{"compound": "triclinic Ag5Sn2", "space_group": "P-1, No. 2", "method": "HSE06", "electronic density of states near the Fermi level (within about 0.4 eV) [states/eV per atom]": 0.266}
{"compound": "cubic Cs2KNiF6", "space_group": "Fm-3m, No. 225", "system": "Sr dopant on a Cs site (Sr_Cs), on 1 of 8 sublattice sites", "method": "HSE06", "electronic density of states near the Fermi level (within about 0.4 eV) [states/eV per atom]": 0.070, "spin polarization around the Fermi energy [%]": -100, "cell spin magnetic moment [μB]": 7, "highest spin moment of any atom [μB]": 2.092}
{"compound": "monoclinic Sc6As2PSb3", "space_group": "C2/m, No. 12", "method": "r2SCAN", "electronic density of states near the Fermi level (within about 0.4 eV) [states/eV per atom]": 0.182, "Γ-point frequency of the computational cell's topmost phonon branch [cm^-1]": 280.2, "energy relative to the composition-weighted average of Sc2AsSb and Sc2PSb in their R-3m forms [meV per atom]": 1.688}
{"compound": "trigonal Sc3MnAl3Si2", "space_group": "P31m, No. 157", "method": "HISS", "remark": "not the ground state", "electronic density of states near the Fermi level (within about 0.4 eV) [states/eV per atom]": 0.359, "spin polarization around the Fermi energy [%]": -9.99, "highest spin moment of any atom [μB]": 3.632}